Simulation summary

Compound; Case; Method; Remark; ¹⁷O C_Q [MHz]
amorphous In-Ga-Zn oxide (In:Ga:Zn = 2:3:1); O atom (bonded to 3 In and 1 Ga at 1.90 to 2.25 Å), defect-free, quenched sample 8; LAK on r²SCAN geometries; "such values missed their lab check; a learned potential made the glass"; 2.44